Rh<sub>2</sub>PdAl<sub>3</sub> [P4/mmm, No. 123] by DFT (r2SCAN) → rhodium electric field gradient (V<sub>zz</sub>) 2.31 ×10²¹ V/m², Rh quadrupolar asymmetry parameter η<sub>Q</sub> 0.00, palladium electric field gradient (V<sub>zz</sub>) 0.90 ×10²¹ V/m², Pd quadrupolar asymmetry parameter η<sub>Q</sub> 0.00, size of the Pd NMR quadrupolar coupling C<sub>Q</sub> 14.4 MHz, highest pure quadrupole resonance frequency of palladium 4.32 MHz